Calculated properties

Crystal  Symmetry  Method  Remark  Net magnetic moment [μB/atom]
Ta₂VO₇  No. 14  r²SCAN+U+rVV10  the magnetic order is undecided  0.10